DFT results

Q: What does r2SCAN+rVV10 give for C12H8CuMo3N4O11 (P-1, #2)?
A: The hole effective mass at 16° from [011] is 34 m0.

Task: estimate the r2SCAN meta-GGA result for NbNi6Ga (P4/mmm).
Answer: magnitude of e²qQ/h at the Ga site 0.780 MHz and position of the highest-frequency peak in the gallium NQR spectrum 0.390 MHz